DFT results

CsP3O8 (P-1) by r2SCAN+rVV10 => mean atomic volume 16.3 Å³ per atom
Ti6ON5 (C2/m) by phonons alone in r2SCAN, at 300 K => electron mean free path λ at 300 K (r2SCAN, with any SOC correction) 2.7 nm, resistivity due to electron-phonon scattering at 300 K 37.18 μΩ-cm